[HSE06@PBE] ZnSnF₆ (zinc hexafluorostannate) (space group #6): theoretical direct band gap = 4.087 eV
[HSEsol] Ga3AlAs4 (space group P3m1), at 2 GPa: theoretical direct band gap = 1.320 eV [observed: Ga0.75Al0.25As (alloy, F-43m): band gap 1.81 eV (film, 300 K, direct, reflectivity)]
[rev-vdW-DF2] Mo₂SSe₂Te (space group #6): theoretical direct band gap = 0.928 eV
[DFT-HSE06] rocksalt scandium nitride: theoretical direct band gap = 1.986 eV [observed: smallest direct gap 2.1 eV (rock-salt)]